First-principles data

hybrid DFT (HSE06) gives Ca at the Y position neighboring Hf at the Y position (Ca_Y–Hf_Y) in cubic Y2O3 (charge -1, spin 1/2, on the Y site with 6 O at a mean 2.28 Å and the Y site with 6 O at a mean 2.28 Å, about C1 symmetry, nucleus: Y with 6 O at 2.27 to 2.35 Å, with the most spin) (remark: hardly checked against measurements for such a metal; the orbital term is left out, and may be large; the isotropic part lacks core polarization) a smallest-magnitude principal value of the ⁸⁹Y hyperfine tensor of -43.2 MHz, a ⁸⁹Y HFC principal value (middle in magnitude) of -43.6 MHz and a ⁸⁹Y principal hyperfine coupling constant (largest in magnitude) of -49.6 MHz.